First-principles data

## 6-atom palladium nucleus on the clean GaAs(110) surface, lowest form found, unreacted with the surface
HSE06+D3(BJ)//r²SCAN+rVV10 results
remark: the same calculation in r2SCAN+rVV10 missed its lab check; an atom lies within the surface; a larger cell may hold a lower, longer shape; rests on an intact structure that is metastable against reacting with the surface
binding energy per atom against isolated adatoms (positive if bound): -0.01 eV
binding energy per atom against free atoms (positive if bound): 3.49 eV

## Al_2 cluster on Si(111):H with each top-layer Si atom bonded to one H, lowest form found, unreacted with the surface
DFT (PBEsol) results
remark: the same calculation in r2SCAN+rVV10 missed its lab check; the intact adatom is only metastable; rests on an intact structure that is metastable against reacting with the surface
binding energy per atom against isolated adatoms (positive if bound): 0.35 eV
energy to detach one atom as an isolated adatom: 0.71 eV

## a 3-atom Ti cluster on bare RuO2(110), lowest form found, including any reaction with the surface
RPBE results
remark: the same calculation in r2SCAN+rVV10 missed its lab check; it reacts with the surface, and a lower structure may well be missing; the slab's magnetism may be an artefact
binding energy per atom against isolated adatoms (positive if bound): 0.84 eV

## supported 5-atom Al cluster on adsorbate-free C54-TiSi2(001), lowest form found, unreacted with the surface
RPBE results
remark: the same calculation in r2SCAN+rVV10 missed its lab check; rests on an intact structure that is metastable against reacting with the surface; the thin slab distorts; the surface is metastable, as it has a lower form
binding energy per atom against isolated adatoms (positive if bound): 0.41 eV
energy to detach one atom as an isolated adatom: 0.47 eV

## bismuth cluster containing 4 atoms, supported on aluminum(111), lowest form found, unreacted with the surface
RPBE results
remark: the same calculation in r2SCAN+rVV10 missed its lab check
binding energy per atom against isolated adatoms (positive if bound): -0.17 eV
energy to detach one atom as an isolated adatom: -0.25 eV
binding energy per atom against free atoms (positive if bound): 2.36 eV
energy to split into adsorbed clusters of 2 and 2 atoms: -0.20 eV

## a 6-atom In cluster on hydroxylated monoclinic HfO2(-111), with 2.3 terminal OH and 2.3 bridging OH per nm², lowest form found, unreacted with the surface
r²SCAN+rVV10 results
remark: this method missed its lab check
binding energy per atom against isolated adatoms (positive if bound): 0.38 eV
energy to detach one atom as an isolated adatom: 0.54 eV
binding energy per atom against free atoms (positive if bound): 2.00 eV
energy to split into adsorbed clusters of 4 and 2 atoms: 1.06 eV
energy to split into adsorbed clusters of 3 and 3 atoms: 1.02 eV

## niobium cluster containing 2 atoms, supported on platinum(111), lowest form found, unreacted with the surface
DFT (PBEsol) results
remark: the same calculation in r2SCAN+rVV10 missed its lab check
binding energy per atom against isolated adatoms (positive if bound): -0.40 eV
energy to detach one atom as an isolated adatom: -0.80 eV
energy per atom relative to the bulk metal: 0.47 eV

## a 5-atom Sn cluster on bare TaC(100), lowest form found, unreacted with the surface
r²SCAN+rVV10 results
remark: this method missed its lab check; a larger cell may hold a lower, longer shape
binding energy per atom against isolated adatoms (positive if bound): -0.01 eV
energy to detach one atom as an isolated adatom: -0.02 eV
binding energy per atom against free atoms (positive if bound): 3.69 eV
energy to split into adsorbed clusters of 3 and 2 atoms: -0.17 eV

## cluster of 5 niobium atoms on the otherwise adsorbate-free (110) face of rutile TiO2, lowest form found, unreacted with the surface
r²SCAN+rVV10 results
remark: this method missed its lab check; rests on an intact structure that is metastable against reacting with the surface; depends on the slab's thickness
binding energy per atom against isolated adatoms (positive if bound): 0.81 eV
energy to detach one atom as an isolated adatom: 0.66 eV
energy per atom relative to the bulk metal: 1.23 eV
binding energy per atom against free atoms (positive if bound): 5.53 eV
energy to split into adsorbed clusters of 3 and 2 atoms: 2.11 eV

## supported Al_4 cluster on 1L HfS2 (1T polytype), lowest form found, unreacted with the surface
DFT (PBEsol) results
remark: the same calculation in r2SCAN+rVV10 missed its lab check
binding energy per atom against isolated adatoms (positive if bound): 0.04 eV
energy to detach one atom as an isolated adatom: 0.25 eV
energy per atom relative to the bulk metal: 0.92 eV
binding energy per atom against free atoms (positive if bound): 2.89 eV
energy to split into adsorbed clusters of 2 and 2 atoms: 0.46 eV

## 4-atom bismuth nucleus on the clean NiAl(110) surface, lowest form found, unreacted with the surface
r²SCAN+rVV10 results
remark: this method missed its lab check
binding energy per atom against isolated adatoms (positive if bound): 0.17 eV
energy to detach one atom as an isolated adatom: 0.35 eV
binding energy per atom against free atoms (positive if bound): 3.52 eV
energy to split into adsorbed clusters of 2 and 2 atoms: 0.26 eV

## a 5-atom Ag cluster on bare CoSi2(111), ending in a Si-Co-Si trilayer, lowest form found, unreacted with the surface
r²SCAN+rVV10 results
remark: this method missed its lab check
binding energy per atom against isolated adatoms (positive if bound): -0.30 eV
energy to detach one atom as an isolated adatom: -0.25 eV
energy per atom relative to the bulk metal: 0.04 eV
binding energy per atom against free atoms (positive if bound): 3.13 eV
energy to split into adsorbed clusters of 3 and 2 atoms: 0.09 eV

## a 6-atom Bi cluster on monolayer 1T-SnS2, lowest form found, unreacted with the surface
r²SCAN+rVV10 results
remark: this method missed its lab check; the intact adatom is only metastable
binding energy per atom against isolated adatoms (positive if bound): 1.48 eV
energy to detach one atom as an isolated adatom: 1.30 eV

## 3-atom bismuth nucleus on the clean InP(110) surface, lowest form found, unreacted with the surface
DFT (PBEsol) results
remark: the same calculation in r2SCAN+rVV10 missed its lab check
binding energy per atom against isolated adatoms (positive if bound): 0.49 eV
energy to detach one atom as an isolated adatom: 0.79 eV
binding energy per atom against free atoms (positive if bound): 2.63 eV

## a 5-atom Au cluster on bare β-Si3N4(0001), lowest form found, unreacted with the surface
DFT (PBEsol) results
remark: the same calculation in r2SCAN+rVV10 missed its lab check; the surface is metastable, as it has a lower form
binding energy per atom against isolated adatoms (positive if bound): 0.50 eV
energy to detach one atom as an isolated adatom: 0.51 eV

## a 3-atom Mg cluster on α-cristobalite SiO2(101) with 4.9 single silanols per nm², lowest form found, unreacted with the surface
rev-vdW-DF2 results
remark: the same calculation in r2SCAN+rVV10 missed its lab check; may include a change of the surface itself
binding energy per atom against isolated adatoms (positive if bound): 0.14 eV
energy to detach one atom as an isolated adatom: 0.32 eV
energy per atom relative to the bulk metal: 1.07 eV
binding energy per atom against free atoms (positive if bound): 0.31 eV

## Nb_3 cluster on Ru(0001) fully covered with H occupying the fcc hollow sites, lowest form found, unreacted with the surface
r²SCAN+rVV10 results
remark: this method missed its lab check; rests on an intact structure that is metastable against reacting with the surface
binding energy per atom against isolated adatoms (positive if bound): -0.04 eV
energy to detach one atom as an isolated adatom: 0.34 eV
energy per atom relative to the bulk metal: 1.58 eV
binding energy per atom against free atoms (positive if bound): 5.18 eV

## 3-atom Rh cluster on TiN(111) terminated by a complete F layer at the positions of the next N layer, lowest form found, including any reaction with the surface
RPBE results
remark: the same calculation in r2SCAN+rVV10 missed its lab check; it reacts with the surface, and a lower structure may well be missing; an idealized termination
binding energy per atom against isolated adatoms (positive if bound): -0.11 eV

## Ti_2 cluster on monolayer MoTe2, lowest form found, unreacted with the surface
DFT (PBEsol) results
remark: the same calculation in r2SCAN+rVV10 missed its lab check; its magnetic state differs between methods
binding energy per atom against isolated adatoms (positive if bound): 0.56 eV
energy to detach one atom as an isolated adatom: 1.13 eV
energy per atom relative to the bulk metal: 2.88 eV
binding energy per atom against free atoms (positive if bound): 2.94 eV

## cluster of 4 Re atoms on the clean β-Mo2N(001) surface, lowest form found, unreacted with the surface
DFT (PBEsol) results
remark: the same calculation in r2SCAN+rVV10 missed its lab check; rests on an intact structure that is metastable against reacting with the surface
binding energy per atom against isolated adatoms (positive if bound): 0.88 eV
energy to detach one atom as an isolated adatom: 1.56 eV
energy per atom relative to the bulk metal: 1.87 eV
binding energy per atom against free atoms (positive if bound): 6.91 eV
energy to split into adsorbed clusters of 2 and 2 atoms: 2.43 eV

## Bi_2/(2×1)-O/W(110) (θ_O = 0.5 ML, O at 3-fold hollow sites), lowest form found, unreacted with the surface
RPBE results
remark: the same calculation in r2SCAN+rVV10 missed its lab check
binding energy per atom against isolated adatoms (positive if bound): -0.03 eV
energy to detach one atom as an isolated adatom: -0.06 eV
binding energy per atom against free atoms (positive if bound): 2.30 eV

## adsorbed indium cluster of 4 atoms on the clean W-terminated WC(0001) surface, lowest form found, unreacted with the surface
DFT (PBEsol) results
remark: the same calculation in r2SCAN+rVV10 missed its lab check; a larger cell may hold a lower, longer shape
binding energy per atom against isolated adatoms (positive if bound): 0.43 eV
energy to detach one atom as an isolated adatom: 0.62 eV
binding energy per atom against free atoms (positive if bound): 3.39 eV
energy to split into adsorbed clusters of 2 and 2 atoms: 0.78 eV

## 5-atom W nanocluster on the hydroxylated α-Al2O3(0001) surface carrying 15.3 bridging OH per nm², lowest form found, unreacted with the surface
r²SCAN+rVV10 results
remark: this method missed its lab check; the intact adatom is only metastable; rests on an intact structure that is metastable against reacting with the surface
binding energy per atom against isolated adatoms (positive if bound): 3.65 eV

## a 4-atom Fe cluster on bare ZrN(100), lowest form found, unreacted with the surface
RPBE results
remark: the same calculation in r2SCAN+rVV10 missed its lab check; its magnetic state differs between methods
binding energy per atom against isolated adatoms (positive if bound): 0.60 eV
energy to detach one atom as an isolated adatom: 1.17 eV
energy per atom relative to the bulk metal: 1.32 eV
binding energy per atom against free atoms (positive if bound): 2.95 eV
energy to split into adsorbed clusters of 2 and 2 atoms: 1.06 eV